An O atom (neighbours Ga at 1.83 Å (which has 4 O), Zn at 1.96 Å (4 O), In at 2.06 Å (5 O)) in InGaZnO4 in a low-density amorphous state at 5.53 g/cm³ (pristine, quenched model 4, 1 eV broadening, energies calibrated against the measured ZnO peak) was studied in r2SCAN with half a core hole (remark: such values missed their lab check; a learned potential made the glass), where its rising-edge energy at 0.25 Mb in the O K-edge absorption spectrum equals 531.30 eV, its O K-edge absorption centroid position in the 528–548 eV window equals 538.81 eV, its photon energy of the 1st of 4 absorption maxima at the oxygen K edge equals 532.2 eV, its energy position of oxygen K-edge XANES peak 2 of 4 equals 535.9 eV, its O K-edge XAS peak energy E_peak (3rd of 4) equals 537.9 eV and its photon energy of the 4th of 4 absorption maxima at the oxygen K edge equals 540.4 eV.
Within HSE06-D3(BJ)//r2SCAN+rVV10, the etch step (*O)3Si(OH) + HCl(g) + H2O(g) → (*O)3SiCl + H2O(g) + H2O(g) (HCl replacing OH, with H2O as the proton's relay) on a-SiO2 with 4.1 OH/nm² (initial Si site coordination: 4 O at 1.59/1.61/1.64/1.65 Å, A_cell = 1.45 nm²) (remark: r2SCAN+rVV10 missed its lab check on barriers; a higher saddle may lie on the way; one patch of a glass that a learned potential made; one site of one small amorphous model; the saddle covers only a later part of the step; the saddle covers only part of the step; the surface is metastable, as it has a lower form) is found to have a backward barrier from the adsorbed product state of 0.26 eV.